DFT results

RbPb₂LaBr₈ (space group P2/m, #10)
functional: r2SCAN+rVV10
lanthanum electric field gradient (V_zz): -3.74 ×10²¹ V/m²
η_Q(La): 0.87
absolute value of the nuclear quadrupole coupling constant of lanthanum: 18.6 MHz
highest La NQR frequency: 3.67 MHz

PdSeBr3 (space group C2/c)
functional: r2SCAN+rVV10
selenium electric field gradient (V_zz): -49.3 ×10²¹ V/m²
η_Q(Se): 0.57

TlPb₂InBr₆ (space group R3, #146)
functional: r2SCAN+rVV10
thallium electric field gradient (V_zz): 3.90 ×10²¹ V/m²
η_Q(Tl): 0.00
indium electric field gradient (V_zz): 0.20 ×10²¹ V/m²
η_Q(In): 0.00
absolute value of the nuclear quadrupole coupling constant of indium: 3.82 MHz
highest In NQR frequency: 0.636 MHz

Mg₂Fe₃As (space group R-3m, #166)
functional: r²SCAN
magnesium electric field gradient (V_zz): -1.22 ×10²¹ V/m²
η_Q(Mg): 0.00
absolute value of the nuclear quadrupole coupling constant of magnesium: 5.86 MHz
highest Mg NQR frequency: 1.76 MHz
iron electric field gradient (V_zz): -6.01 ×10²¹ V/m²
η_Q(Fe): 0.66

Sr2CrPt4Ge3 (space group P-4m2)
functional: r²SCAN
strontium electric field gradient (V_zz): 1.51 ×10²¹ V/m²
η_Q(Sr): 0.05
absolute value of the nuclear quadrupole coupling constant of strontium: 11.1 MHz
highest Sr NQR frequency: 1.85 MHz
chromium electric field gradient (V_zz): 0.56 ×10²¹ V/m²
η_Q(Cr): 0.00

K2AuNbSe4 (space group Fddd)
functional: r2SCAN+rVV10
potassium electric field gradient (V_zz): 0.46 ×10²¹ V/m²
η_Q(K): 0.35
absolute value of the nuclear quadrupole coupling constant of potassium: 0.671 MHz
highest K NQR frequency: 0.342 MHz
niobium electric field gradient (V_zz): 2.47 ×10²¹ V/m²
η_Q(Nb): 0.20

RbBaAsI6 (space group P312)
functional: r2SCAN+rVV10
iodine electric field gradient (V_zz): 47.9 ×10²¹ V/m²
η_Q(I): 0.25
absolute value of the nuclear quadrupole coupling constant of iodine: 797 MHz
highest I NQR frequency: 236 MHz

In₄GaSn₄ (space group P2/m, #10)
functional: r²SCAN
indium electric field gradient (V_zz): -5.66 ×10²¹ V/m²
η_Q(In): 0.30
absolute value of the nuclear quadrupole coupling constant of indium: 106 MHz
highest In NQR frequency: 17.5 MHz
gallium electric field gradient (V_zz): 2.94 ×10²¹ V/m²
η_Q(Ga): 0.53